ordered Ba<sub>0.25</sub>Sr<sub>0.75</sub>O (Pm-3m, cubic), under an applied pressure of 2 GPa / HSE06 / calculated lowest direct bandgap 3.822 eV
Au<sub>4</sub>InSn<sub>3</sub> (Pmm2, orthorhombic), constrained to the Au<sub>4</sub>AgSn<sub>3</sub> lattice / PBEsol / DOS near E<sub>F</sub> (about ±0.2 eV) 0.314 states/eV per atom
tetragonal Ba2CdO6W (I4/m) / PBEsol / average electron effective mass 1.92 mₑ
In<sub>4</sub>BP<sub>2</sub>As<sub>3</sub> (R3m, rhombohedral) / HSE06 / DOS near E<sub>F</sub> (about ±0.2 eV) 0.030 states/eV per atom
MgCdSSe (P3m1, trigonal), (0001) in-plane biaxial strain of +1% / r2SCAN / volume 26.1 A^3/atom
hcp iron / WC / DOS near E<sub>F</sub> (about ±0.2 eV) 1.214 states/eV per atom / avg. Fermi velocity v<sub>F</sub> 3.690 10⁵ m/s
TeAsF (P3m1, trigonal) / LDA (remark: doubtful) / static k value 108.3
SrAuLiSi<sub>2</sub> (I-4m2, tetragonal) / HSE06 / E<sub>f</sub> -0.47 eV atom⁻¹
KCuCl<sub>2</sub> (I-42d, tetragonal), (001) in-plane biaxial strain of +1.5% / PBEsol / calculated lowest direct bandgap 1.306 eV
CsRbAgSb (P21/m) / PBEsol / K<sub>0</sub> 16 GPa
zirconium ditelluride (R-3m, rhombohedral), -1.2% axial strain in the [11-20] direction / HSE06+D3(BJ) / DOS near E<sub>F</sub> (about ±0.2 eV) 0.213 states/eV per atom / avg. Fermi velocity v<sub>F</sub> 6.068 10⁵ m/s / E(ε) − E(0) 1.000 meV per atom / tension-positive uniaxial stress -0.806 GPa
Ca<sub>2</sub>P (I4<sub>1</sub>/amd, tetragonal) / HSE06 / calculated band gap E<sub>g</sub> 0.00 eV